8H-zinc sulfide, ε_biax = -1.2% in the (0001) plane by DFT (PBEsol) => effective mass of electrons 0.17 m_e; vs measured: unstrained ZnS (phase not stated): electron mass = 0.28 m_e (at Γ)
Cd4ZnS3Se2 [R3m], ε_biax = +1.6% in the (0001) plane by DFT (PBEsol) => effective mass of electrons 0.08 m_e
YSc2InN4 [Cccm] by DFT (PBE) => effective mass of electrons 0.28 m_e
NbReS4, 2D slab, +4.8% in-plane biaxial strain by DFT (PBE) => effective mass of electrons 1.52 m_e
Cu2CaSnSe4 [I-42m] by DFT (PBE) => effective mass of electrons 0.09 m_e
HfTi3S8 [Cm] by GFN1-xTB (tight binding) (remark: doubtful: it relaxed to a cell whose proportions differ from the given one's by over 8%) => effective mass of electrons 2.89 m_e
YAl2GaN4 [Cmmm], ε_biax = +3% in the (010) plane by DFT (PBE) => effective mass of electrons 0.19 m_e
Zr2O3S [Pmm2], +2% biaxial (001) strain at constant perpendicular cell length by DFT (PBE) => effective mass of electrons 0.72 m_e
mercuric sulfate (HgSO4) [F-43m], P = 8 GPa by DFT (PBE) => effective mass of electrons 0.47 m_e
Sc2Ge2Te5 [P-3m1] by DFT-LDA => effective mass of electrons 0.49 m_e
TlReS4 [I41/amd], P = 3 GPa by WC (remark: doubtful) => effective mass of electrons 0.58 m_e
CdSnO3 [Cm], +2% biaxial strain in the (100) plane by DFT (PBE) (remark: doubtful: the gap is so narrow that the bands may be inverted) => effective mass of electrons 0.09 m_e
Sr3MgPtO6 [R-3c], uniaxial strain ∥ [1-100]: +1.6%, transverse dimensions constant by DFT-LDA (remark: doubtful) => effective mass of electrons 4.07 m_e
Mo4S7Se [P3m1] by r2SCAN meta-GGA => effective mass of electrons 0.63 m_e
MgCdTe2 [P3m1], ε_biax = -0.75% in the (0001) plane by WC => effective mass of electrons 0.11 m_e
Bi4SeTe5, 2D slab, -1% uniaxial strain along the shortest lattice vector by DFT (PBE) => effective mass of electrons 0.10 m_e